{"compound": "cubic scandium(III) oxide", "space_group": "Ia-3", "system": "Br_O", "method": "HSE", "d_min(Br–Sc), q = +1 [Å]": 2.42, "off-center distance of the Br dopant, charge state +1 [Å]": 0.36, "d_min(Br–Sc), q = 0 [Å]": 2.42, "off-center distance of the Br dopant, charge state 0 [Å]": 0.37, "d_min(Br–Sc), q = -1 [Å]": 2.43, "off-center distance of the Br dopant, charge state -1 [Å]": 0.35}